Calculated properties

1. monoclinic TiAl2La3O9 [C2/m]: HSE06 calculated min. direct gap 1.40 eV
2. tetragonal Zn2GeSe4 [I-4]: r²SCAN shortest Ge–Se distance 2.38 angstrom, shortest Zn–Se distance 2.46 angstrom
3. tetragonal Sn2Pd2Ca [P4/nmm]: r²SCAN width of the hyperbolic region 0.00 eV, avg. Im ε_inter for λ from 800 to 2500 nm 39
4. monoclinic Ag3RbSeS [C2/m]: r²SCAN atomic volume 24.1 Å^3/atom
5. tetragonal Al2Cu4MgSc [P4/mmm]: r²SCAN real part of the dielectric constant at a wavelength of 633 nm -6.9, imaginary part of the dielectric constant at a wavelength of 633 nm 23
6. orthorhombic RuCoP [Pnma]: r²SCAN elastic constant C11 390 GPa, elastic constant C12 170 GPa, elastic constant C13 193 GPa, elastic constant C22 396 GPa, elastic constant C23 173 GPa, elastic constant C33 431 GPa
7. triclinic Cu2MnP2O8 [P1]: r2SCAN+U occupation n_2p per O atom 5.1, occupied O 2p band center relative to the valence band maximum -4.14 eV
8. tetragonal Y5PTe4 [I4/mmm]: r2SCAN+rVV10 free-carrier plasma frequency 3.75 eV, root mean square (RMS) electron velocity on the Fermi surface 6.06 ×10⁵ m/s, interconnect figure of merit ρλ 22.1 ×10⁻¹⁶ Ω m², smallest intraband plasma frequency 1.47 eV, highest plasma frequency ω_p in any direction 4.47 eV, product of resistivity and electron mean free path along the most favourable axis 15.9 ×10⁻¹⁶ Ω m²